DFT results

When CdHgOTe (space group P-4, No. 81) (periodic 2/2 multilayer) is calculated with r²SCAN, the formation energy is -0.5 eV per atom.

When Hf2Ni8AgHg (space group Pmn21, No. 31) (periodic 2/2 multilayer) is calculated with PET-OMat-S (machine-learned potential), the formation energy is -0.3 eV per atom.

When Cd2OTe (space group I-42d) is calculated with r²SCAN, the formation energy is -0.8 eV per atom.

We ran MACE-MPA-0 (machine-learned potential) on LaPdGe2 (space group Cmcm, No. 63) and found that its formation energy is -0.9 eV per atom.

We ran PET-OMat-S (machine-learned potential) on RuWCo2 (space group Pmm2, No. 25) (periodic 3/3 multilayer) and found that its formation energy is 0.1 eV per atom.

When LiLa2AuO2TeS (space group Pmm2) (1 + 1 superlattice) is calculated with HSE (remark: doubtful: it includes the strain energy of another functional's geometry), the formation energy is -2.3 eV per atom.

We ran TM on USbTe (space group P4/nmm, No. 129) (remark: doubtful: it includes the strain energy of another functional's geometry) and found that its formation energy is -0.7 eV per atom.

When CoPtCu (space group C2/m, No. 12) is calculated with GGA-PBEsol, the formation energy is 0.0 eV per atom.